First-principles data

vdW-DF2 predicts that NH adsorbed on bare Ir(111) (coverage 0.98 per nm², intact) has a shortest N-Ir bond length between adsorbate and surface of 2.06 Å.